DFT (PBEsol) predicts that the (100) surface of Sr2NiH5 (I4mm) (7.8 Å film) has a work function of 2.39 eV.

r2SCAN meta-GGA predicts that BiO₃Y (Pna2₁) has a volume of 15.4 Å³/atom.

r2SCAN meta-GGA gives Sn_In (site 2 of 2) in In₂NiRh₄Zn (P4/mmm) (12.5% Sn) a lattice constant a of 4.371 Å, a lattice constant c of 6.163 Å, a mean distance from the doped site to its 8 nearest neighbours of 2.639 Å and a change in volume per atom of -0.006 %.

HSE06 hybrid DFT gives In substituting for Ti in Ti2Pd3 (C2/m) (1 in 12) (remark: doubtful) a density of states within about 0.4 eV of the Fermi level of 0.473 states/eV per atom.

HSEsol gives the (110) CoHfInNi surface (F4̄3m) (4.4 Å film) a net moment of 0.12 μB/atom.

r2SCAN meta-GGA predicts that Si_Sn in Au₃In₃Sn (R3̄) (1 in 4) has a density of states within about 0.4 eV of the Fermi level of 0.370 states/eV per atom.

r²SCAN+D3(BJ) gives V_Ba⁰ (next to 8 Ba, 3 Ga and 4 Ge) in Ba₄Ga₃Ge (Pmm2) (32-atom cell) a density of states within about 0.4 eV of the Fermi level of 0.785 states/eV per atom.

DFT (PBEsol) gives V_In⁰ (site 1 of 3) in AlAs₈In₇ (I4̄m2) (32-atom cell, from the pure elements) a defect formation energy of 3.21 eV.

PET-MAD-S 1.6 (machine-learned potential) gives the (001) Ag₂CuIn₄ surface (C2/m) (5.4 Å film) a surface energy of 0.71 J/m2.

mBEEF predicts that the (110) Co₂Sc₃Zn surface (P4/mmm) (8.7 Å film) (remark: doubtful: it includes the strain energy of another functional's geometry) has a surface energy of 1.60 J/m2.

DFT (PBEsol) predicts that the (10-10) surface of MgPdF6 (R-3) (7.2 Å film) has a surface energy of 1.09 J/m2.

HSE06 hybrid DFT gives Ge_Si in CrB-type SiY (1 in 16) a density of states within about 0.4 eV of the Fermi level of 0.415 states/eV per atom.